Calculated properties

Compound; Space group; System; Method; V/N [Å3/atom]
W2CuRh; Pmm2; -; HSE06; 14.1
Ca-Au-Ag compound Ca2AuAg; P4/mmm, no. 123; -; MACE-MPA-0 (machine-learned potential); 24.9
Zn-Sc-Zr compound ZnSc4Zr; P4/mmm, no. 123; -; rMS-RPBEl; 23.1
MgBeGe2As4; I-4, no. 82; -; HSE06; 22.2
Al4NPAs2; P-42m, no. 111; (001)-plane biaxial strain: +1%; HSE06; 18.6
thallium silicide (Tl6Si5); R-3c, no. 167; -; PET-MAD-S 1.6 (machine-learned potential); 25.9
B2PAs; P-4m2, no. 115; -2.4% uniaxial strain parallel to [100]; PBEsol; 12.3
scandium indium nitride (ScInN2); P4mm, no. 99; -; PET-OMat-S (machine-learned potential); 12.3
strontium zinc gallium silicide (SrZn2GaSi); I4mm, no. 107; +0.8% uniaxial strain parallel to [100]; r2SCAN+D4; 19.3
tin hafnium oxide (SnHfO3); R3m, no. 160; -; WC; 14.3
Rh-Cu compound RhCu; P4mm, no. 99; -; HSE06; 12.9
La-Pd-Zn-Ag compound La4Pd2Zn3Ag3; Fmm2, no. 42; -; PBEsol; 22.4